Calculated properties

When Mg2ZnS3 (space group P-3m1) is calculated with AM05, the energy of formation is -1.20 eV per atom.
We ran TASK on Co4PtAl5 (space group P4/mmm) ([110], [001] shear strain component = +2.25%) and found that its density of states within about 0.2 eV of the Fermi level is 0.268 states/eV per atom.